Simulation summary

According to HSE06 hybrid DFT, the (10-10) surface of Nb6FeAs2 (P-62m) (t_film = 18.3 Å) has a calculated band gap of 0.00 eV. According to HSE06 hybrid DFT, A15 Nb3Ge (Pm-3n) has a density of states N(E) averaged over approximately E_F ± 0.4 eV of 0.893 states/eV per atom. At the GGA-PBEsol level, the (101) surface of Hf2Cu2Ga (P4/mbm) (t_film = 13.2 Å) shows a specific surface energy of 2.18 J/m2. At the HSE06+D3(BJ) level, Al substituting for Sn in SnZrNb2S8 (P3m1) (1 in 4) shows a density of states N(E) averaged over approximately E_F ± 0.4 eV of 0.344 states/eV per atom.